Computed values

Formula & Symmetry & Theory & Mean atomic volume [Å3/atom] \\
\hline
cubic ordered Si$_{0.125}$Ge$_{0.875}$ & P$\bar{4}$3m, No. 215 & Tersoff (force field) & 22 \\
tetragonal ordered SrHf$_{0.5}$Zr$_{0.5}$O$_{3}$ & P4/mcc, No. 124 & r2SCAN & 14 \\